BLYP gives rock-salt CdO (remark: the same as its TO mode, since it is a metal in this method) a LO phonon frequency at Γ of 204 cm-1. Measurements on it find a zone-centre LO phonon of 65.5 meV.